DFT results

## gallium arsenide, vanadium at the Ga position, charge -1, spin 3/2, about C3v symmetry, nucleus: As with 4 Ga at 2.44 to 2.45 Å, 6.08 Å from the atom with the most spin, mean of 3 alike
hybrid DFT (HSE06) results
remark: the isotropic part lacks core polarization; in a test radical the isotropic part was over 25% off the all-electron value
principal ⁷⁵As hyperfine value (smallest in size): 9.41 MHz
principal ⁷⁵As hyperfine value (middle in size): 9.93 MHz
principal ⁷⁵As hyperfine value (largest in size): 10.0 MHz